DFT results

(111)-oriented TiN with O on every N site of the next growth layer and H attached to one of every three such O atoms, C atom (bonded to 2 F, and to O and Ti of the surface) of intact adsorbed CF2, surface coverage 1.08 nm⁻² | r²SCAN ΔSCF on r²SCAN+rVV10 geometries (remark: not checked against measurements; an idealized termination; at best metastable, as a reacted form is lower) | work-function-corrected C 1s binding energy shift vs. C with 2 bonded F neighbours in CF₂ vapour (Φ of the adsorbate-free surface added): -5.90 eV | C 1s binding-energy shift excluding final-state relaxation, with the pre-adsorption surface work function added (reference: C bonded to 2 F in gas-phase CF₂): -1.19 eV | final-state (FS) term of the C 1s CLS (ref. C bound to 2 F in CF₂ gas, adsorbate-free surface WF added): -4.71 eV
(101) surface of α-cristobalite SiO₂ with 4.9 Q³ silanols/nm², band of the O-H stretch of weakly hydrogen-bonded OH bonded to Si (the lower in wavenumber of 2 such; one mode per cell) at the reacting site before the step O-H* + Ir(EtCp)(cod) → O-Ir(cod)* + EtCpH (cod = 1,5-cyclooctadiene), A_cell = 1.6 nm² | rev-vdW-DF2 (remark: not checked against measurements) | IR intensity per cell with the field normal to the surface: 17 km/mol
regular N atom near the interface of Si₃N₄ on Si(001), 0.1 Å into the Si from interface 1, total charge +1, reaction: H in a bond of the channel → H on the interface's N | HISS (remark: one path at one site in one model; not checked against measurements) | barrier for the forward reaction: 1.31 eV
W_6 on hydroxylated m-HfO₂(1̄11) (2.3 terminal and 2.3 bridging OH groups per nm²), most stable 3D or vertical isomer | r²SCAN+rVV10 (remark: a lower structure may have been missed) | d_min(W-W) in the cluster: 2.32 angstrom | shortest distance to a surface O atom: 2.08 angstrom | Bader charge transfer from the cluster to the support (positive when the cluster loses electrons): 0.96 e | Σm_Hirshfeld over the cluster atoms (spin only): 1.3 Bohr magnetons | cluster adhesion energy referenced to the unrelaxed gas-phase cluster in its supported shape (positive means bound): 8.02 eV